Calculated properties

AgZn2BO4 [I-42m, no. 121], gap: HSE06, wavelength: 589, thickness: 500; r2SCAN with independent particles and HSE06's gap, at 589 nm; refractive index at 589 nm, if that lies below the direct gap 2.03; birefringence at 589 nm, if that lies below the direct gap 0.040
Ba2HfS4 [I4/mmm, no. 139], gap: G0W0, wavelength: 589, thickness: 500; r2SCAN with independent particles and G0W0's gap, at 589 nm; refractive index at 589 nm, if that lies below the direct gap 2.55; birefringence at 589 nm, if that lies below the direct gap 0.071
Ba8Cr7SbF40 [P1, no. 1], gap: own, wavelength: 589, thickness: 500; r2SCAN+U with independent particles and r2SCAN+U's gap, at 589 nm; refractive index at 589 nm, if that lies below the direct gap 1.66; birefringence at 589 nm, if that lies below the direct gap 0.025
MgBeSe2 [I-42d], gap: HSE06, wavelength: 589, thickness: 500; r2SCAN with independent particles and HSE06's gap, at 589 nm; refractive index at 589 nm, if that lies below the direct gap 2.31; birefringence at 589 nm, if that lies below the direct gap 0.010
Ca(SeCN)2 [C2/c, no. 15], gap: HSE06, wavelength: 589, thickness: 500; r2SCAN with independent particles and HSE06's gap, at 589 nm; refractive index at 589 nm, if that lies below the direct gap 2.10; birefringence at 589 nm, if that lies below the direct gap 0.583
BaCuSeF [P4/nmm, no. 129], gap: HSE06, wavelength: 589, thickness: 500; r2SCAN with independent particles and HSE06's gap, at 589 nm; refractive index at 589 nm, if that lies below the direct gap 2.45; birefringence at 589 nm, if that lies below the direct gap 0.214
baddeleyite-type tantalum oxide nitride, gap: G0W0, wavelength: 589, thickness: 500; r2SCAN with independent particles and G0W0's gap, at 589 nm; refractive index at 589 nm, if that lies below the direct gap 2.84; birefringence at 589 nm, if that lies below the direct gap 0.250
byströmite (magnesium antimonate), gap: HSE06, wavelength: 589, thickness: 500; r2SCAN with independent particles and HSE06's gap, at 589 nm; refractive index at 589 nm, if that lies below the direct gap 1.91; birefringence at 589 nm, if that lies below the direct gap 0.078
Ba3Ga2O6 [I4/mmm, no. 139], gap: HSE06, wavelength: 589, thickness: 500; r2SCAN with independent particles and HSE06's gap, at 589 nm; refractive index at 589 nm, if that lies below the direct gap 2.04; birefringence at 589 nm, if that lies below the direct gap 0.079
ordered Ca4Hg0.5Zn0.5Fe3Si8O24 [C2, no. 5], gap: HSE06, wavelength: 589, thickness: 500; r2SCAN+U with independent particles and HSE06's gap, at 589 nm; refractive index at 589 nm, if that lies below the direct gap 1.77; birefringence at 589 nm, if that lies below the direct gap 0.030
YCr(BO3)2 [R-3, no. 148], gap: HSE06, wavelength: 589, thickness: 500; r2SCAN+U with independent particles and HSE06's gap, at 589 nm; refractive index at 589 nm, if that lies below the direct gap 1.86; birefringence at 589 nm, if that lies below the direct gap 0.081
MgZnO2 [P3m1], gap: HSE06, wavelength: 589, thickness: 500; r2SCAN with independent particles and HSE06's gap, at 589 nm; refractive index at 589 nm, if that lies below the direct gap 1.81; birefringence at 589 nm, if that lies below the direct gap 0.002
ilmenite-type MnGeO3 [R-3], gap: HSE06, wavelength: 589, thickness: 500; r2SCAN with independent particles and HSE06's gap, at 589 nm; refractive index at 589 nm, if that lies below the direct gap 1.98; birefringence at 589 nm, if that lies below the direct gap 0.021
CsTlO [C2/m, no. 12], gap: HSE06, wavelength: 589, thickness: 500; r2SCAN with independent particles and HSE06's gap, at 589 nm; refractive index at 589 nm, if that lies below the direct gap 2.34; birefringence at 589 nm, if that lies below the direct gap 0.059
behierite (tantalum orthoborate), gap: G0W0, wavelength: 589, thickness: 500; r2SCAN with independent particles and G0W0's gap, at 589 nm; refractive index at 589 nm, if that lies below the direct gap 2.10; birefringence at 589 nm, if that lies below the direct gap 0.063